Simulation summary

With r²SCAN, we obtain for Y4CoZn (No. 15) a 44 component of the elastic stiffness tensor in Voigt notation of 20.4 GPa, a 55 component of the elastic stiffness tensor in Voigt notation of 24.9 GPa, a 66 component of the elastic stiffness tensor in Voigt notation of 18.3 GPa, a 15 component of the elastic stiffness tensor in Voigt notation of 8.3 GPa, a 25 component of the elastic stiffness tensor in Voigt notation of -1.7 GPa and a 35 component of the elastic stiffness tensor in Voigt notation of -10.1 GPa.